DFT results

Crystal; System; Method; Remark; C_Q(¹¹⁵In) [MHz]
a-InGaZnO (In:Ga:Zn = 3:2:1); "In atom (bonded to 6 O; 3.72 Å from the defect) at an O vacancy holding one H (charge -1; as H on metal; the missing O was bonded to 1 In, 1 Ga and 1 Zn; nearest metals In at 1.7 Å, Ga at 1.8 Å, Ga at 2.7 Å, Ga at 3.1 Å and In at 3.7 Å)"; HSE06 on r2SCAN geometries; "such values missed their lab check, which had only other elements; a learned potential made the glass; metals trap two of the electrons, and in HSE06 such forms are almost never as stable as charge +1; includes a lasting rearrangement of the glass"; 128